Relaxed structures from a DFT study of Ir(Me-amd)(CO)2 adsorbed on Ir(111) precovered with 1.9 Me-amd per nm²

They can include metastable forms and reference structures, such as a clean host or a free molecule. Learned potentials proposed many of the starting structures, and made any amorphous part.

A slab (C18H36Ir151N8O2), relaxed in rev-vdW-DF2 with the first 100 atoms held:
215
Lattice="13.643 0 0 -6.8215 11.8152 0 0 0 30" pbc="T T F"
Ir 1.364 0.788 6
Ir 4.093 0.788 6
Ir 6.821 0.788 6
Ir 9.55 0.788 6
Ir 12.279 0.788 6
Ir 0 3.151 6
Ir 2.729 3.151 6
Ir 5.457 3.151 6
Ir 8.186 3.151 6
Ir 10.914 3.151 6
Ir -1.364 5.514 6
Ir 1.364 5.514 6
Ir 4.093 5.514 6
Ir 6.822 5.514 6
Ir 9.55 5.514 6
Ir -2.729 7.877 6
Ir 0 7.877 6
Ir 2.729 7.877 6
Ir 5.457 7.877 6
Ir 8.186 7.877 6
Ir -4.093 10.24 6
Ir -1.364 10.24 6
Ir 1.364 10.24 6
Ir 4.093 10.24 6
Ir 6.822 10.24 6
Ir 0 0 8.228
Ir 2.729 0 8.228
Ir 5.457 0 8.228
Ir 8.186 0 8.228
Ir 10.914 0 8.228
Ir -1.364 2.363 8.228
Ir 1.364 2.363 8.228
Ir 4.093 2.363 8.228
Ir 6.822 2.363 8.228
Ir 9.55 2.363 8.228
Ir -2.729 4.726 8.228
Ir 0 4.726 8.228
Ir 2.729 4.726 8.228
Ir 5.457 4.726 8.228
Ir 8.186 4.726 8.228
Ir -4.093 7.089 8.228
Ir -1.364 7.089 8.228
Ir 1.364 7.089 8.228
Ir 4.093 7.089 8.228
Ir 6.821 7.089 8.228
Ir -5.457 9.452 8.228
Ir -2.729 9.452 8.228
Ir 0 9.452 8.228
Ir 2.729 9.452 8.228
Ir 5.457 9.452 8.228
Ir 0 1.575 10.456
Ir 2.729 1.575 10.456
Ir 5.457 1.575 10.456
Ir 8.186 1.575 10.456
Ir 10.914 1.575 10.456
Ir -1.364 3.938 10.456
Ir 1.364 3.938 10.456
Ir 4.093 3.938 10.456
Ir 6.822 3.938 10.456
Ir 9.55 3.938 10.456
Ir -2.729 6.301 10.456
Ir 0 6.301 10.456
Ir 2.729 6.301 10.456
Ir 5.457 6.301 10.456
Ir 8.186 6.301 10.456
Ir -4.093 8.665 10.456
Ir -1.364 8.665 10.456
Ir 1.364 8.665 10.456
Ir 4.093 8.665 10.456
Ir 6.821 8.665 10.456
Ir -5.457 11.027 10.456
Ir -2.729 11.027 10.456
Ir 0 11.027 10.456
Ir 2.729 11.027 10.456
Ir 5.457 11.027 10.456
Ir 1.364 0.788 12.684
Ir 4.093 0.788 12.684
Ir 6.821 0.788 12.684
Ir 9.55 0.788 12.684
Ir 12.279 0.788 12.684
Ir 0 3.151 12.684
Ir 2.729 3.151 12.684
Ir 5.457 3.151 12.684
Ir 8.186 3.151 12.684
Ir 10.914 3.151 12.684
Ir -1.364 5.514 12.684
Ir 1.364 5.514 12.684
Ir 4.093 5.514 12.684
Ir 6.822 5.514 12.684
Ir 9.55 5.514 12.684
Ir -2.729 7.877 12.684
Ir 0 7.877 12.684
Ir 2.729 7.877 12.684
Ir 5.457 7.877 12.684
Ir 8.186 7.877 12.684
Ir -4.093 10.24 12.684
Ir -1.364 10.24 12.684
Ir 1.364 10.24 12.684
Ir 4.093 10.24 12.684
Ir 6.822 10.24 12.684
Ir 0.001 0.001 14.885
Ir 8.184 0.002 14.914
Ir 9.533 2.347 14.926
Ir 1.382 2.35 14.924
Ir 4.082 2.353 14.913
Ir 6.832 2.352 14.918
Ir 12.277 2.361 14.892
Ir -2.725 4.72 14.888
Ir 0.002 4.723 14.89
Ir 2.735 4.724 14.891
Ir 5.463 4.742 14.918
Ir 8.188 4.723 14.89
Ir -4.093 7.091 14.89
Ir -1.365 7.088 14.888
Ir 1.369 7.091 14.888
Ir 4.111 7.08 14.921
Ir 6.824 7.089 14.92
Ir 5.473 9.442 14.923
Ir 8.176 9.439 14.923
Ir -2.733 9.473 14.923
Ir 0.002 9.453 14.886
Ir 2.729 9.47 14.923
Ir -4.09 11.812 14.91
Ir -1.38 11.809 14.918
Ir 4.074 11.804 14.921
Ir -0.014 1.576 17.078
Ir 5.474 1.6 17.058
Ir 10.957 1.601 17.076
Ir -1.354 3.942 17.082
Ir 4.092 3.938 17.062
Ir 1.354 3.959 17.067
Ir 6.834 3.951 17.067
Ir 9.562 3.953 17.075
Ir -2.725 6.298 17.077
Ir 0.001 6.3 17.084
Ir 2.702 6.299 17.073
Ir 8.229 6.279 17.075
Ir -4.086 8.639 17.075
Ir -1.361 8.643 17.066
Ir 1.345 8.65 17.079
Ir 4.061 8.664 17.053
Ir -5.488 11.024 17.055
Ir -0.02 10.993 17.055
Ir 5.47 11.049 17.067
Ir 2.735 1.576 17.19
Ir 8.19 1.575 17.2
Ir 5.446 6.306 17.204
Ir 6.81 8.662 17.202
Ir -2.725 11.032 17.198
Ir 2.732 11.035 17.196
N 8.171 1.327 19.246
N 2.828 1.408 19.228
N -2.814 11.204 19.245
N 2.621 11.179 19.241
N 5.523 6.484 19.251
N 6.737 8.488 19.25
H 2.14 3.382 19.413
H 4.089 4.972 19.428
H -1.388 9.69 19.444
H 7.488 10.433 19.435
H 7.42 3.257 19.512
H 4.148 9.769 19.459
C 8.674 0.256 19.875
C 3.333 0.355 19.88
H -2.675 6.637 19.945
C 6.205 7.44 19.893
H 6.304 1.978 20.035
C 7.371 2.277 20.014
C 2.213 2.469 20.022
C 7.393 9.524 20.049
C 3.286 10.142 20.033
C -2.172 10.167 20.049
H 10.332 3.045 20.052
H 9.922 4.775 20.061
C 4.835 5.474 20.059
H 2.618 9.284 20.226
H 1.183 2.211 20.323
H -1.125 7.414 20.289
H -5.231 9.216 20.349
H -2.889 9.377 20.34
H 5.534 4.699 20.427
H 12.124 1.502 20.708
C 10.375 3.969 20.652
C -1.879 6.73 20.705
H 2.813 2.707 20.913
H 4.304 5.925 20.912
H 6.808 9.784 20.947
H 7.742 2.399 21.043
C -1.862 4.275 21.031
N -1.257 5.464 20.986
H 3.663 10.541 20.99
H -1.698 10.58 20.954
C 8.33 0.026 21.332
C 3.114 0.252 21.374
C 6.389 7.326 21.391
H 7.305 0.355 21.538
N -1.003 3.38 21.541
H 2.141 0.676 21.649
H 9.773 3.813 21.565
H -2.307 7.193 21.617
H 1.574 10.778 21.585
C 12.342 1.975 21.686
H 6.387 6.277 21.706
H 7.342 7.766 21.702
H -3.688 11.025 21.707
H 3.881 0.804 21.943
H 5.582 7.841 21.939
H 9.002 0.578 22.01
Ir 0.411 4.825 22.036
H -0.431 1.464 22.12
C 1.402 6.378 22.172
O 2.014 7.366 22.209
H 11.483 1.792 22.359
C 1.654 3.892 23.039
O 2.397 3.272 23.684

A slab (C18H36Ir151N8O2), relaxed in rev-vdW-DF2 with the first 100 atoms held:
215
Lattice="13.643 0 0 -6.8215 11.8152 0 0 0 30" pbc="T T F"
Ir 1.364 0.788 6
Ir 4.093 0.788 6
Ir 6.821 0.788 6
Ir 9.55 0.788 6
Ir 12.279 0.788 6
Ir 0 3.151 6
Ir 2.729 3.151 6
Ir 5.457 3.151 6
Ir 8.186 3.151 6
Ir 10.914 3.151 6
Ir -1.364 5.514 6
Ir 1.364 5.514 6
Ir 4.093 5.514 6
Ir 6.822 5.514 6
Ir 9.55 5.514 6
Ir -2.729 7.877 6
Ir 0 7.877 6
Ir 2.729 7.877 6
Ir 5.457 7.877 6
Ir 8.186 7.877 6
Ir -4.093 10.24 6
Ir -1.364 10.24 6
Ir 1.364 10.24 6
Ir 4.093 10.24 6
Ir 6.822 10.24 6
Ir 0 0 8.228
Ir 2.729 0 8.228
Ir 5.457 0 8.228
Ir 8.186 0 8.228
Ir 10.914 0 8.228
Ir -1.364 2.363 8.228
Ir 1.364 2.363 8.228
Ir 4.093 2.363 8.228
Ir 6.822 2.363 8.228
Ir 9.55 2.363 8.228
Ir -2.729 4.726 8.228
Ir 0 4.726 8.228
Ir 2.729 4.726 8.228
Ir 5.457 4.726 8.228
Ir 8.186 4.726 8.228
Ir -4.093 7.089 8.228
Ir -1.364 7.089 8.228
Ir 1.364 7.089 8.228
Ir 4.093 7.089 8.228
Ir 6.821 7.089 8.228
Ir -5.457 9.452 8.228
Ir -2.729 9.452 8.228
Ir 0 9.452 8.228
Ir 2.729 9.452 8.228
Ir 5.457 9.452 8.228
Ir 0 1.575 10.456
Ir 2.729 1.575 10.456
Ir 5.457 1.575 10.456
Ir 8.186 1.575 10.456
Ir 10.914 1.575 10.456
Ir -1.364 3.938 10.456
Ir 1.364 3.938 10.456
Ir 4.093 3.938 10.456
Ir 6.822 3.938 10.456
Ir 9.55 3.938 10.456
Ir -2.729 6.301 10.456
Ir 0 6.301 10.456
Ir 2.729 6.301 10.456
Ir 5.457 6.301 10.456
Ir 8.186 6.301 10.456
Ir -4.093 8.665 10.456
Ir -1.364 8.665 10.456
Ir 1.364 8.665 10.456
Ir 4.093 8.665 10.456
Ir 6.821 8.665 10.456
Ir -5.457 11.027 10.456
Ir -2.729 11.027 10.456
Ir 0 11.027 10.456
Ir 2.729 11.027 10.456
Ir 5.457 11.027 10.456
Ir 1.364 0.788 12.684
Ir 4.093 0.788 12.684
Ir 6.821 0.788 12.684
Ir 9.55 0.788 12.684
Ir 12.279 0.788 12.684
Ir 0 3.151 12.684
Ir 2.729 3.151 12.684
Ir 5.457 3.151 12.684
Ir 8.186 3.151 12.684
Ir 10.914 3.151 12.684
Ir -1.364 5.514 12.684
Ir 1.364 5.514 12.684
Ir 4.093 5.514 12.684
Ir 6.822 5.514 12.684
Ir 9.55 5.514 12.684
Ir -2.729 7.877 12.684
Ir 0 7.877 12.684
Ir 2.729 7.877 12.684
Ir 5.457 7.877 12.684
Ir 8.186 7.877 12.684
Ir -4.093 10.24 12.684
Ir -1.364 10.24 12.684
Ir 1.364 10.24 12.684
Ir 4.093 10.24 12.684
Ir 6.822 10.24 12.684
Ir 1.345 2.334 14.912
Ir 6.801 2.347 14.91
Ir -1.349 2.351 14.907
Ir 4.094 2.351 14.915
Ir 9.542 2.378 14.9
Ir 0.002 4.739 14.908
Ir 2.727 4.741 14.904
Ir 5.454 4.728 14.88
Ir 8.184 4.722 14.912
Ir 10.894 4.707 14.902
Ir -1.35 7.07 14.894
Ir 1.362 7.089 14.927
Ir 4.079 7.085 14.911
Ir 6.832 7.09 14.919
Ir 9.53 7.079 14.911
Ir -2.728 9.448 14.882
Ir -5.454 9.476 14.915
Ir 0.005 9.465 14.893
Ir 2.733 9.454 14.882
Ir 5.465 9.471 14.917
Ir -6.807 11.804 14.947
Ir -4.085 11.812 14.944
Ir -1.365 11.804 14.899
Ir 1.356 11.811 14.885
Ir 4.108 11.806 14.916
Ir 10.873 1.593 17.033
Ir -1.376 3.946 17.05
Ir 1.365 3.915 17.04
Ir -2.71 6.311 17.042
Ir -1.332 8.613 17.02
Ir 5.474 1.603 17.136
Ir 8.199 1.572 17.053
Ir 2.702 1.669 17.089
Ir 6.783 3.945 17.055
Ir 4.097 3.961 17.065
Ir 5.458 6.302 17.058
Ir -4.088 8.631 17.056
Ir 1.378 8.715 17.07
Ir 4.083 8.661 17.059
Ir 6.818 8.669 17.067
Ir 2.705 11.022 17.067
Ir -0.05 1.579 17.193
Ir 9.545 3.951 17.193
Ir 0.007 6.276 17.202
Ir 2.715 6.305 17.206
Ir 8.185 6.295 17.2
Ir -2.66 10.903 17.164
Ir 5.433 11.037 17.201
Ir 0.02 11.061 17.249
Ir -5.406 10.992 17.331
N 5.465 1.103 19.114
N -0.297 1.49 19.234
N 9.413 4.079 19.247
N -2.073 10.759 19.203
N 5.387 11.265 19.238
C -0.816 11.529 19.182
Ir 3.266 0.417 19.287
N 8.296 6.139 19.253
N 0.171 6.248 19.26
N 2.514 6.248 19.259
C -5.145 10.96 19.335
H 10.123 2.117 19.398
H -1.89 6.567 19.424
H 7.099 7.853 19.4
H 4.754 9.281 19.418
H 1.09 3.028 19.5
H 4.569 6.578 19.45
H -1.299 8.823 19.527
H -3.063 9.01 19.782
C 12.661 0.535 19.876
H 7.036 2.289 19.913
H 5.414 3.023 19.916
H -0.585 3.478 19.878
C 8.9 5.134 19.895
C 1.345 6.137 19.9
C -2.088 9.495 19.922
C 0.159 2.666 19.965
C 9.967 2.99 20.049
C 4.796 10.19 20.036
C 5.963 2.085 20.077
C -1.055 6.236 20.059
C 3.739 6.188 20.056
C 7.698 7.205 20.056
H 7.843 0.091 20.23
H 3.994 5.148 20.335
H 0.512 10.213 20.252
O -5.644 10.368 20.251
H 3.758 10.426 20.337
C 0.147 11.247 20.319
H -1.31 5.225 20.424
H 10.945 3.26 20.487
H 8.456 7.852 20.529
H 7.028 6.8 20.834
C 2.905 1.301 20.858
H 9.285 2.688 20.863
H -0.985 6.916 20.925
H 5.409 9.969 20.924
H 0.375 2.458 21.021
H 3.661 6.801 20.97
H -1.914 9.674 20.998
H 5.798 1.74 21.112
H -0.325 11.402 21.307
C 12.403 0.659 21.361
C 9.011 5.193 21.404
C 1.361 5.849 21.386
H 11.479 0.143 21.64
H 2.165 5.143 21.63
H 12.303 1.705 21.667
H 0.419 5.403 21.719
H 9.908 4.675 21.758
H 9.058 6.228 21.756
H 13.232 0.209 21.933
O 2.708 1.887 21.855
H 8.138 4.717 21.884
H 1.529 6.765 21.975
